Computed values

formula; system; theory; remark; result
H-terminated Si(111) with one H per top-layer Si atom; etch step (*Si)3SiH + H2O(g) → (*Si)2SiH(OH) + *SiH (H2O breaking the Si-Si back bond), 1.15 nm² cell; transition-state theory on rev-vdW-DF2//r2SCAN+rVV10; r2SCAN+rVV10 missed its lab check on barriers; "log10 of the rate of crossing the barrier in s⁻¹ (from the gas at 1 Torr, per free site, 25 °C) -24.1; log10 of the rate of crossing the barrier in s⁻¹ (from the gas at 1 Torr, per free site, 250 °C) -12.7; log10 of the rate of crossing the barrier in s⁻¹ (from the gas at 1 Torr, per free site, 600 °C) -6.5"
α-quartz SiO2(10-10) with 7.6 vicinal silanols per nm²; etch step (*O)3Si(OH) + HCl(g) → (*O)3SiCl + H2O(g) (HCl replacing OH), 1.31 nm² cell; transition-state theory on HSE06-D3(BJ)//r2SCAN+rVV10 with a ωB97M-V cluster correction; r2SCAN+rVV10 missed its lab check on barriers; "log10 of the rate of crossing the barrier in s⁻¹ (from the gas at 1 Torr, per free site, 25 °C) -17.6; log10 of the rate of crossing the barrier in s⁻¹ (from the gas at 1 Torr, per free site, 250 °C) -9.2; log10 of the rate of crossing the barrier in s⁻¹ (from the gas at 1 Torr, per free site, 600 °C) -4.7; log10 of the rate constant of crossing the barrier in s⁻¹ (from the adsorbed state, 25 °C) -13.9; log10 of the rate constant of crossing the barrier in s⁻¹ (from the adsorbed state, 250 °C) -2.8; log10 of the rate constant of crossing the barrier in s⁻¹ (from the adsorbed state, 600 °C) 3.1"